{"compound": "Co7Ni8Ga", "space_group": "P4/mmm, No. 123", "system": "(113)-oriented surface", "method": "r²SCAN", "surface energy [J/m2]": 2.25}
{"compound": "BiZnAlS4", "space_group": "P4/nnc", "system": "(111) surface", "method": "r²SCAN+rVV10", "remark": "perhaps lowered by a distortion", "surface energy [J/m2]": 0.48}
{"compound": "TiSi39C40", "space_group": "Pm, No. 6", "system": "(10-3)-oriented surface", "method": "r²SCAN", "remark": "may be polar", "surface energy [J/m2]": 3.44}
{"compound": "YBiTe", "space_group": "P4/nmm", "system": "(110) surface", "method": "r²SCAN+rVV10", "surface energy [J/m2]": 0.67}
{"compound": "Cs3LiZnSe2I2", "space_group": "I-4m2", "system": "(112) surface", "method": "r²SCAN", "surface energy [J/m2]": 0.21}
{"compound": "CuNi3O4", "space_group": "Cmmm, No. 65", "system": "(100)-oriented surface", "method": "r²SCAN+U", "surface energy [J/m2]": 0.90}
{"compound": "irarsite (IrAsS)", "space_group": "P213", "system": "(100) surface", "method": "r²SCAN+rVV10", "surface energy [J/m2]": 1.77}
{"compound": "CsLiGa2S2Cl4", "space_group": "C2/c, No. 15", "system": "(100)-oriented surface", "method": "r²SCAN", "surface energy [J/m2]": 0.15}
{"compound": "CaTiO3", "space_group": "R-3c, No. 167", "system": "(10-14)-oriented surface", "method": "r²SCAN", "surface energy [J/m2]": 1.18}
{"compound": "MgSn(BO3)2", "space_group": "R-3, No. 148", "system": "(01-12)-oriented surface", "method": "r²SCAN", "surface energy [J/m2]": 1.11}
{"compound": "Ni3GaB", "space_group": "Pm-3m, No. 221", "system": "(110)-oriented surface, ISPIN = 1", "method": "r²SCAN", "surface energy [J/m2]": 1.59}
{"compound": "TlBi", "space_group": "P2_1/m, No. 11", "system": "(011)-oriented surface", "method": "r²SCAN", "remark": "perhaps lowered by a distortion", "surface energy [J/m2]": 0.23}
{"compound": "Ca2BN2Cl", "space_group": "R-3m, No. 166", "system": "(0001)-oriented surface, terminated at a different atomic plane", "method": "r²SCAN", "remark": "may be polar", "surface energy [J/m2]": 1.67}
{"compound": "Nd7Mn9O28", "space_group": "Pm, No. 6", "system": "(101)-oriented surface", "method": "r²SCAN", "remark": "may be polar", "surface energy [J/m2]": 1.12}
{"compound": "NaNiF5", "space_group": "P2_12_12_1, No. 19", "system": "(011)-oriented surface, ISPIN = 1", "method": "r²SCAN", "surface energy [J/m2]": 0.34}
{"compound": "AgCu2PSe4", "space_group": "Pmn2_1, No. 31", "system": "(110)-oriented surface", "method": "r²SCAN", "surface energy [J/m2]": 0.17}
{"compound": "Y2O3", "space_group": "R-3c", "system": "(0001) surface", "method": "r²SCAN", "surface energy [J/m2]": 1.59, "expt.": "Y2O3 (cubic, Ia-3): mean surface energy = 1.66 J/m² (surface enthalpy)"}
{"compound": "ZrCd2", "space_group": "I4/mmm, No. 139", "system": "(001)-oriented surface", "method": "PBEsol", "surface energy [J/m2]": 0.94}
{"compound": "Cs2In2Sb2I", "space_group": "Immm, No. 71", "system": "(017)-oriented surface", "method": "r²SCAN+rVV10", "surface energy [J/m2]": 0.28}
{"compound": "Co3FeO4", "space_group": "Pm-3m, No. 221", "system": "(100)-oriented surface", "method": "r²SCAN", "surface energy [J/m2]": 0.90}
{"compound": "LiTiZn2", "space_group": "Fm-3m, No. 225", "system": "(331)-oriented surface", "method": "PBEsol", "surface energy [J/m2]": 1.60}
{"compound": "CaGeAs2", "space_group": "I-42d, No. 122", "system": "(102)-oriented surface", "method": "r²SCAN", "remark": "perhaps lowered by a distortion", "surface energy [J/m2]": 0.52}
{"compound": "ScMnPd2", "space_group": "P4/mmm, No. 123", "system": "(211)-oriented surface", "method": "r²SCAN", "surface energy [J/m2]": 1.51}
{"compound": "PtS", "space_group": "P42/m", "system": "(101) surface", "method": "r²SCAN", "surface energy [J/m2]": 1.14}
{"compound": "CoGa", "space_group": "R-3m, No. 166", "system": "(11-20)-oriented surface", "method": "r²SCAN", "surface energy [J/m2]": 1.60}
{"compound": "Sc3ZnN", "space_group": "Pm-3m, No. 221", "system": "(310)-oriented surface", "method": "PBEsol", "surface energy [J/m2]": 1.75}
{"compound": "RbCuGeS3", "space_group": "P4cc, No. 103", "system": "(100)-oriented surface", "method": "r²SCAN", "surface energy [J/m2]": 0.17}
{"compound": "Cs8O", "space_group": "I4/m, No. 87", "system": "(121)-oriented surface", "method": "r²SCAN", "remark": "perhaps lowered by a distortion", "surface energy [J/m2]": 0.01}
{"compound": "Sr6PbFe4O10Br4Cl2", "space_group": "P-4m2, No. 115", "system": "(001)-oriented surface", "method": "r²SCAN+U", "surface energy [J/m2]": 0.05}
{"compound": "cubic Mg2Si", "system": "(111)-oriented surface", "method": "r²SCAN", "surface energy [J/m2]": 0.67}
{"compound": "η-AuSn4", "space_group": "Ccce", "system": "(111) surface", "method": "r²SCAN", "surface energy [J/m2]": 0.43}
{"compound": "Nb12SnGe3", "space_group": "P-1, No. 2", "system": "(2-10)-oriented surface", "method": "r²SCAN", "surface energy [J/m2]": 1.94}